r2SCAN gives hexagonal Sc3IrGa3Sn2 [No. 189] an enthalpy of formation of -0.7 eV atom⁻¹.
r2SCAN gives monoclinic Tl2Cr2GeS6 [No. 12] an average volume per atom of 22 A^3/atom.
r2SCAN predicts that tetragonal La2Ag3InAl4 [No. 115] has a reflectance at 450 nm of 52 %, a reflectance at 550 nm of 53 %, a reflectance at 633 nm of 54 % and a reflectance at 650 nm of 53 %.
r2SCAN predicts that monoclinic Co2Ni5 [No. 15] has a cobalt 3d density of states at the Fermi energy per eV per cobalt atom of 0.82 and a nickel 3d density of states at the Fermi energy per eV per nickel atom of 1.07.
r2SCAN predicts that cubic MgAgP [No. 216] has an electron band mass of 0.08 m₀.
r2SCAN+U+rVV10 gives triclinic V2Te2O7F2 [No. 2] a shear modulus of elasticity of 38.1 GPa, a tensile modulus of 91.4 GPa, a Poisson coefficient of 0.20, a crystallographic density D_x of 5.09 g/cc, a bulk modulus of 43.2 GPa and a Ranganathan–Ostoja-Starzewski anisotropy index of 2.0.
r2SCAN gives tetragonal Ti2NiB2 [No. 127] a worst-axis resistivity scaling figure of merit ρ_0 × λ of 20.4 ×10⁻¹⁶ Ω m².
r2SCAN predicts that tetragonal BaCaMg2Rh [No. 123] (remark: metallic, and in good metals electrons carry most of the heat) has a ratio of bulk to shear moduli (K/G) of 1.93, a longitudinal sound velocity of 4.09 km/s, a transverse wave speed c_T of 2.26 km/s, an average sound speed v_avg of 2.52 km/s, a characteristic Debye temperature Θ of 243 K and a theoretical minimum κ_L of 0.50 W/mK.
r2SCAN gives orthorhombic Ba3Al2N4 [No. 52] a ratio of bulk to shear moduli (K/G) of 2.39, a longitudinal sound velocity of 4.89 km/s, a transverse wave speed c_T of 2.53 km/s, an average sound speed v_avg of 2.83 km/s, a characteristic Debye temperature Θ of 324 K and a theoretical minimum κ_L of 0.82 W/mK.
r2SCAN predicts that Ta2Ga2Al [C2/c] has an electric field gradient V_zz at Ta of 12.4 ×10²¹ V/m², an asymmetry parameter of the electric field gradient at Ta of 0.43, a Ta quadrupolar coupling constant C_Q (absolute value) of 951 MHz, a highest-frequency Ta NQR line of 200 MHz, an electric field gradient V_zz at Ga of 4.94 ×10²¹ V/m² and an asymmetry parameter of the electric field gradient at Ga of 0.82.
HSE06 gives monoclinic Sr2GaMoO6 [No. 14] a highest Mo on-site moment magnitude within atom-centered spheres of 0.51 μB.
r2SCAN gives monoclinic Hf2NiGeSi [No. 12] a distance between the nearest nickel and silicon atoms of 2.25 angstrom, a distance between the nearest nickel and germanium atoms of 2.39 angstrom and a distance between the nearest hafnium and germanium atoms of 2.71 angstrom.